According to r2SCAN+rVV10, the (2-1-13) face of Bi₇Li₆Te₁₄ [R-3] has a WF of 5.18 eV.
According to r2SCAN, the (110) face of Zr₃Se [P4₂/n] has a WF of 3.04 eV.
At the r2SCAN level, the (001) face of Os₄Ta₅Li [C2/m] shows a WF of 3.98 eV.
According to r2SCAN+rVV10, the (011) surface of Lu3Pd [Pnma] has a WF of 3.41 eV.
At the r2SCAN level, the (110) face of Ir₂Fe [Immm] shows a WF of 5.27 eV.
According to r2SCAN, the (001) surface of CaMg2Pt [Pnma] has a WF of 3.25 eV.
At the PBEsol level, the (201) face of CuLaSb₂ [P4/nmm] shows a WF of 4.02 eV.
At the r2SCAN level, the (11-2) face of GaFe₃Mn [P2₁/m] shows a WF of 3.83 eV.
At the r2SCAN level, the (331) face of AlWCo₂ [Fm-3m] shows a WF of 4.79 eV.
At the r2SCAN level, the (032) face of PdNiW [Pmmn] (NSP calculation) shows a WF of 4.96 eV.
According to r2SCAN, the (01-15) surface of Lu2CuAl3 [R-3m] has a WF of 3.73 eV.
According to r2SCAN, the (101) face of InTb₆Si₂ [Immm] has a WF of 3.70 eV.
At the LDA level, the (0001) face of SnRh₃Ge₂ [P6/mmm] shows a WF of 4.78 eV.
According to r2SCAN, the (0001) face of Ti₂HfNaN₄ [R-3m] has a WF of 2.65 eV.
At the r2SCAN level, the (001) face of PdRaSi [Pnma] shows a WF of 2.28 eV.
At the r2SCAN level, the (001) face of Ni₂GeSi [P2₁/m] (NSP calculation) shows a WF of 4.53 eV.
At the PBEsol level, the (103) face of TaTi₃LaN₅ [Pmmn] shows a WF of 2.87 eV.
According to r2SCAN, the (101) surface of YPd [Cmcm] has a WF of 3.30 eV.
According to r2SCAN, the (01-12) face of hR24-tungsten triboride [R-3m] has a WF of 5.40 eV.
According to r2SCAN, the (11-20) face of IrRe₃ZrY [P6₃mc] has a WF of 4.04 eV.
At the r2SCAN level, the (211) face of VTiSb₄ [P4/mcc] shows a WF of 4.35 eV.
According to r2SCAN, the (001) face of HgHf [P2₁/m] has a WF of 4.14 eV.
According to r2SCAN, the (210) face of B2 CoFe [Pm-3m] has a WF of 4.34 eV.
At the r2SCAN level, the (114) surface of ZrGa2Al [I4/mmm] shows a WF of 3.60 eV.